Calculated properties

r2SCAN+rVV10 run on TaCl2F2 (space group Immm) finished: electron effective mass along [001] = 2.9 mₑ, electron effective mass along [010] = 3.9 mₑ, electron effective mass along a = 7.8 mₑ
r²SCAN run on RbPdTeO6 (space group P312) finished: minimum tellurium–oxygen bond distance d_min = 1.94 Å, minimum palladium–oxygen bond distance d_min = 1.98 Å, minimum rubidium–oxygen bond distance d_min = 2.89 Å